First-principles data

## low-density amorphous InGaZnO₄ (5.53 g/cm³), In atom (with a share of the trapped electrons; neighbours O at 2.15, 2.17, 2.18 and 2.52 Å; nearest metal In at 2.77 Å; 2.07 Å from the defect) at an O vacancy holding one H (charge -1; as H on metal; the missing O was bonded to 2 In and 1 Ga; nearest metals In at 1.4 Å, In at 2.1 Å, Ga at 2.7 Å, Ga at 3.2 Å and Zn at 3.2 Å)
LAK on r2SCAN geometries results
remark: such values missed their lab check, which had only other elements; a learned potential made the glass; it may ionize in a larger cell; metals trap two of the electrons, and in HSE06 such forms are almost never as stable as charge +1
quadrupole coupling constant C_Q of ¹¹⁵In: -333 MHz
EFG asymmetry parameter η: 0.43

## amorphous In-Ga-Zn oxide (In:Ga:Zn = 2:1:3), In atom (bonded to 5 O; 3.05 Å from the defect) at an O vacancy (charge +2; the missing O was bonded to 1 In, 1 Ga and 2 Zn; nearest metals Zn at 2.1 Å, Zn at 2.2 Å, In at 2.4 Å, Ga at 2.5 Å and In at 3.0 Å)
HSE06 on r2SCAN geometries results
remark: such values missed their lab check, which had only other elements; a learned potential made the glass
quadrupole coupling constant C_Q of ¹¹⁵In: 175 MHz